Calculated properties

We ran ωB97M-V/SMD//B3LYP-D4 on the aqueous cleavage of the Y-O bond of Y(OH)2(H2O)-OSi(OH)3 (a cluster model of a silicate of Y) by water (3 further explicit waters, in pure water, hydrolysis) (remark: this method missed its lab check; the metal has fewer neighbors than in many solids, so may react far more easily than its film; the metal may hold too few waters; ωB97M-V's barriers on metals are below measured ones; forms with a further bridge, which can be much lower, were left out) and found that its largest free energy barrier at 25 °C measured from the reactants or any preceding minimum is 48.5 kJ/mol and its log₁₀(k_TST/s⁻¹) per bond (pure H₂O, 25 °C) is 4.3.

When a C atom (in C5HF6O2, which has no bond to the surface; bonded to 3 F and C; one of 2 alike) of reacted hexafluoroacetylacetone (enol) (split into C5HF6O2 (with no bond to the surface) and H (on N)) on β-Si3N4(0001) termination carrying 6.0 NH2 + 6.0 NH per nm² (coverage 0.67 per nm²) is calculated with r2SCAN ΔSCF on r2SCAN+rVV10 geometries (remark: not checked against measurements; other products may be lower), the ΔBE(C 1s) vs. Hhfac(g) (C bonded to 3 F and C, heavy neighbors at 1.32, 1.34, 1.35, 1.54 Å) is -2.79 eV, the initial-state part of the C 1s shift (relative to C bonded to 3 F and C in gaseous Hhfac, 1.32, 1.34, 1.35 and 1.54 Å from its heavy neighbours) is -1.87 eV and the final-state (screening) part of the C 1s shift (relative to C bonded to 3 F and C in gaseous Hhfac, 1.32, 1.34, 1.35 and 1.54 Å from its heavy neighbours) is -0.92 eV.